Within LAK, L12 Pt3Sn is found to have a calculated electronic band gap of 0.0 eV.